Calculated properties

[optB88-vdW on rev-vdW-DF2 geometries] bare Cu(111) surface, ordered monolayer of the phosphonic acid C18H39O3P (R-PO(OH)2 → RPO3* + H2, R = octadecyl) (remark: not checked against measurements; a small difference, which magnifies errors): differential reaction energy per molecule from 3.64 to 4.55 molecules/nm² (negative = favorable) = -4.8 eV
[optB88-vdW on rev-vdW-DF2 geometries] bare W(110), ordered monolayer of the thiol C11H24S (R-SH → RS* + ½ H2, R = undecyl) (remark: not checked against measurements; a small difference, which magnifies errors): differential reaction energy per molecule from 3.54 to 4.04 molecules/nm² (negative = favorable) = -2.5 eV, differential reaction energy per molecule from 4.04 to 4.72 molecules/nm² (negative = favorable) = -3.7 eV
[HSE06-D3(BJ)//r2SCAN+rVV10] amorphous HfO2 with 6.7 OH per nm², inhibitor layer of 1-hexyne (bound by BuCCH + OH* → C6H9* + H2O), 1.19 nm² cell (remark: r2SCAN+rVV10 missed its lab check on layers' densities and losses; one patch of a glass that a learned potential made): differential adsorption reaction energy per molecule, 0 → 0.8 molecules/nm² (negative = exothermic) = 0.15 eV, differential adsorption reaction energy per molecule, 0.8 → 1.7 molecules/nm² (negative = exothermic) = 0.46 eV, differential adsorption reaction energy per molecule, 1.7 → 2.5 molecules/nm² (negative = exothermic) = 0.49 eV, differential adsorption reaction energy per molecule, 2.5 → 3.3 molecules/nm² (negative = exothermic) = 0.60 eV, differential adsorption reaction energy per molecule, 3.3 → 4.2 molecules/nm² (negative = exothermic) = 0.92 eV
[rev-vdW-DF2] hydroxyl-covered (0001) plane of α-phase Al2O3 with 15.3 × 10¹⁴ bridging OH groups per cm², ordered monolayer of the silanetriol C12H12O3Si (O-H* + R-Si(OH)3 → O-Si(OH)2R* + H2O, R = biphenyl-4-yl) (remark: not checked against measurements; the silanes aren't cross-linked; a small difference, which magnifies errors): differential reaction energy per molecule from 3.41 to 5.11 molecules/nm² (negative = favorable) = 2.4 eV
[r2SCAN+rVV10] clean TiN(100), inhibitor layer of pyrrole (bound by pyrrole → C4H4N* + ½ H2), slab cell with a surface area of 1.78 nm² (remark: this method missed its lab check on layers' densities and losses): differential adsorption reaction energy per molecule, 3.9 → 4.5 molecules/nm² (negative = exothermic) = -0.19 eV
[optB88-vdW//r2SCAN+rVV10] α-cristobalite SiO2(101) slab terminated with NH2 at 4.9 groups/nm², inhibitor layer of butanethiol (bound by BuSH + NH2* → C4H9S* + NH3), slab cell with a surface area of 1.63 nm² (remark: r2SCAN+rVV10 missed its lab check on layers' densities and losses; the slab has a lower form; this layer may not form): differential adsorption reaction energy per molecule, 3.7 → 4.3 molecules/nm² (negative = exothermic) = -0.35 eV, differential adsorption reaction energy per molecule, 4.3 → 4.9 molecules/nm² (negative = exothermic) = -0.45 eV
[r2SCAN+rVV10] clean Mo(110) surface, inhibitor layer of 1-octanethiol (bound by OctSH → C8H17S* + ½ H2), slab cell with a surface area of 1.54 nm² (remark: this method missed its lab check on layers' densities and losses): differential adsorption reaction energy per molecule, 3.9 → 4.6 molecules/nm² (negative = exothermic) = -2.65 eV, differential adsorption reaction energy per molecule, 4.6 → 5.2 molecules/nm² (negative = exothermic) = -2.63 eV, differential adsorption reaction energy per molecule, 5.2 → 5.9 molecules/nm² (negative = exothermic) = -3.04 eV, differential adsorption reaction energy per molecule, 5.9 → 6.5 molecules/nm² (negative = exothermic) = 0.26 eV
[BEEF-vdW on rev-vdW-DF2 geometries] clean (101) facet of anatase-phase TiO2, ordered monolayer of the carboxylic acid C5H10O2 (R-COOH → RCOO* + H*, R = butyl, H* on a surface anion) (remark: not checked against measurements; a small difference, which magnifies errors; at one density or more, protons moved, so the layer isn't quite the equation's product): differential reaction energy per molecule from 3.45 to 5.17 molecules/nm² (negative = favorable) = -1.1 eV